With r2SCAN+rVV10, we obtain for the (0001) surface of ErGeSe3 (space group R-3) a surface energy of 0.1 J/m². With r2SCAN+rVV10, we obtain for the (11-20) surface of Cd2Sb4SiBr8 (space group P3m1) a surface energy of 0.4 J/m². Calculations on a (010)-oriented surface of Be3Al2C3 (space group Cm) with r²SCAN yield a surface energy of 1.9 J/m². Calculations on a (100)-oriented surface of BaLaSiO3N (space group P2_12_12_1) with r²SCAN yield a surface energy of 1.0 J/m². With r²SCAN, we obtain for the (110) surface of NaBa2AlO4 (space group Cmc21) a surface energy of 0.6 J/m². With r2SCAN+rVV10, we obtain for a (100)-oriented surface of ordered Sn0.1Ge0.9 (space group P2/c) a surface energy of 1.1 J/m². With r2SCAN+rVV10, we obtain for the (310) surface of Y3AsSe3 (space group Pm-3m) (remark: may be polar) a surface energy of 0.9 J/m². With r²SCAN, we obtain for a (010)-oriented surface of RbK2SeF (space group Pna2_1) (remark: perhaps lowered by a distortion) a surface energy of 0.2 J/m². Calculations on a (310)-oriented surface of BaTi6O12 (space group I4/m) with r2SCAN+U yield a surface energy of 0.9 J/m². With r²SCAN, we obtain for a (01-18)-oriented surface of Cu3In(BO3)2 (space group R-3) a surface energy of 0.7 J/m². With r²SCAN, we obtain for a (112)-oriented surface of TiZnGa2 (space group P4/mmm) a surface energy of 1.2 J/m². Calculations on a (11-23)-oriented surface of Cu(NO3)2 (space group R-3) with r2SCAN+U+rVV10 (remark: perhaps lowered by a distortion) yield a surface energy of 0.4 J/m². Calculations on the (104) surface of Ba3IrC (space group Pmmm) with r²SCAN yield a surface energy of 0.5 J/m². With r2SCAN+rVV10, we obtain for a (100)-oriented surface of Mg8MoSn7Sb16 (space group P-4) a surface energy of 0.6 J/m². Calculations on a (100)-oriented surface of Mg15PdHf16N32 (space group I-4m2) with r²SCAN yield a surface energy of 1.5 J/m². Calculations on the (011) surface of Os2GeSi (space group P21) with r²SCAN (remark: may be polar) yield a surface energy of 2.1 J/m². Calculations on the (120) surface of InGa3Sb4 (space group Pmn21) with r²SCAN yield a surface energy of 0.5 J/m². Calculations on a (041)-oriented surface of Zr5In7Ga5Sn3 (space group Cccm) with r²SCAN yield a surface energy of 1.1 J/m². Calculations on a (001)-oriented surface of KIr2B2 (space group I4/mmm) with r2SCAN+rVV10 yield a surface energy of 0.6 J/m². With PBEsol, we obtain for a (10-10)-oriented surface of Y2Pt4GaPb (space group P-3m1) a surface energy of 1.2 J/m². Calculations on a (10-1)-oriented surface of TlPO3 (space group P2_1/c) with r²SCAN yield a surface energy of 0.2 J/m². With r²SCAN, we obtain for a (0001)-oriented surface of Al2W3N6 (space group P6_3/mcm) (remark: may be polar) a surface energy of 3.6 J/m². Calculations on the (001) surface of LaBiSe4 (space group P4/nmm) with r2SCAN+D4 yield a surface energy of 0.5 J/m². With r2SCAN+rVV10, we obtain for a (130)-oriented surface of Pb4La2SnTe9 (space group C2/m) (remark: perhaps lowered by a distortion) a surface energy of 0.4 J/m².